Computed values

1. Be₂PtBr₈ (space group C2/m, monoclinic): r2SCAN+rVV10 conduction-band effective mass 16.00 mₑ
2. BaZnCo₂F₈ (space group P1̄, triclinic): r2SCAN+U conduction-band effective mass 0.98 mₑ
3. C6H8F5NS (space group P-1): r2SCAN+rVV10 conduction-band effective mass 6.00 mₑ
4. Mg₃In₂Cl₈ (space group C2/m, monoclinic): r2SCAN+rVV10 conduction-band effective mass 2.10 mₑ
5. Y₃GeO₅(OH)₃ (space group P2₁/m, monoclinic): r2SCAN meta-GGA conduction-band effective mass 0.52 mₑ
6. Ag2MgHgCl6 (space group R3): r2SCAN meta-GGA conduction-band effective mass 0.43 mₑ
7. La₂CuFeO₆ (space group P2₁/c, monoclinic): r2SCAN+U conduction-band effective mass 1.40 mₑ
8. TlCu₂O₂ (space group Imma, orthorhombic): r2SCAN meta-GGA conduction-band effective mass 2.00 mₑ
9. Pu(OH)2Br (space group P21/m): r2SCAN meta-GGA conduction-band effective mass 7.30 mₑ
10. K₂Na₂ZnAs₂ (space group R3̄m, rhombohedral): r2SCAN+rVV10 conduction-band effective mass 0.25 mₑ
11. Cu₃O₂(BO₃) (space group P2₁/c, monoclinic): r2SCAN meta-GGA conduction-band effective mass 7.10 mₑ
12. KLaSe₄ (space group P4/nbm, tetragonal): r2SCAN+rVV10 conduction-band effective mass 0.55 mₑ
13. LaGaBr4 (space group C2/m): r2SCAN+rVV10 conduction-band effective mass 2.10 mₑ
14. In₃ZrCl₇ (space group Cm, monoclinic): r2SCAN+rVV10 conduction-band effective mass 2.70 mₑ
15. La₂OS₂ (space group Cmc2₁, orthorhombic): r2SCAN meta-GGA conduction-band effective mass 0.71 mₑ
16. Sr2PdO3 (space group Immm): r2SCAN meta-GGA conduction-band effective mass 0.52 mₑ
17. α-silicon nitride: r2SCAN meta-GGA conduction-band effective mass 0.84 mₑ; vs lab value: Si3N4 (amorphous): electron mass 0.5 m_e (film, approximate value)
18. LaCuTa₂O₇Cl (space group P4/mmm, tetragonal): r2SCAN meta-GGA conduction-band effective mass 3.30 mₑ
19. C₁₀H₁₂BrNO₃S (space group P2₁, monoclinic): r2SCAN+rVV10 conduction-band effective mass 13.00 mₑ
20. Cs₂Sr₂PuO₆ (space group C2/m, monoclinic): r2SCAN meta-GGA conduction-band effective mass 16.00 mₑ
21. Pb₂O(OH)I (space group C2/m, monoclinic): r2SCAN+rVV10 conduction-band effective mass 0.56 mₑ
22. C₈H₅F (space group P2₁, monoclinic): r2SCAN+rVV10 conduction-band effective mass 3.10 mₑ
23. K4ThO4 (space group C2/m): r2SCAN meta-GGA conduction-band effective mass 0.82 mₑ
24. Li2NbOF5 (space group C2): r2SCAN meta-GGA conduction-band effective mass 24.00 mₑ